[PBEsol+DMFT] Co3AuSn2 (space group P-3m1), (10-10) surface, 7.5 Å film: largest lasting moment of a d shell in the paramagnet = 1.372 μB, largest instantaneous moment of a d shell = 1.785 μB, mass enhancement of the quasiparticles = 3.486
[PET-OMat-S (machine-learned potential)] YbPdTl (space group P31m), substitutional Ga impurity at the Tl site (Ga_Tl), 1/9 substitution: substitution energy = -0.81 eV